DFT results

crystal  space group  case  functional  remark  WF [eV]
CuSnO2 (copper tin oxide)  #99  2D sheet, 1L  PBEsol+D3  doubtful  5.04
TaVC2 (tantalum vanadium carbide)  #123  (110) surface, 10.8 Å thick film  PW91  -  3.91